DFT results

Q: What does r2SCAN+rVV10 give for LaCu3PO (space group P4/nmm)?
A: The volume is 15.1 Å³ per atom.

Task: estimate the DFT (r2SCAN) result for NaLiWO4 (space group Cmcm).
Answer: volume 13.6 Å³ per atom

Task: estimate the optB86b-vdW result for Tl3In2Cl7 (space group P1).
Answer: volume 30.2 Å³ per atom

Task: estimate the DFT (r2SCAN) result for LiNi3Al4 (space group P4/mmm).
Answer: volume 12.4 Å³ per atom

Q: What does DFT (r2SCAN) give for Y3MgRu2 (space group P4/mmm)?
A: The volume is 22.6 Å³ per atom.

Task: estimate the r2SCAN+rVV10 result for SeBr2Cl2 (space group P2/c).
Answer: volume 28.9 Å³ per atom

Task: estimate the r2SCAN+rVV10 result for Bi2BrCl5 (space group C2).
Answer: volume 29.5 Å³ per atom

Q: What does DFT (r2SCAN) give for ScB2C2 (space group Pmc2_1)?
A: The volume is 9.8 Å³ per atom.

Task: estimate the DFT (r2SCAN) result for TlLaO2 (space group R-3m).
Answer: volume 19.3 Å³ per atom

Q: What does DFT (r2SCAN) give for K2SrMgI6 (space group Cmc2_1)?
A: The volume is 44.9 Å³ per atom.

Task: estimate the r2SCAN+rVV10 result for KSr2SbTe4 (space group C2/m).
Answer: volume 35.7 Å³ per atom

Q: What does r2SCAN+rVV10 give for Na2TiO3 (space group C2/c)?
A: The volume is 13.1 Å³ per atom.

Q: What does DFT-PBE give for ordered LiIn0.5Al0.5 (space group F-43m)?
A: The volume is 18.0 Å³ per atom.

Q: What does optB86b-vdW give for LuSBr (space group Pmmn)?
A: The volume is 27.6 Å³ per atom.

Task: estimate the DFT (r2SCAN) result for ScTa2C2 (space group R-3m).
Answer: volume 13.4 Å³ per atom

Task: estimate the r2SCAN+rVV10 result for KBCN (space group Cc).
Answer: volume 17.8 Å³ per atom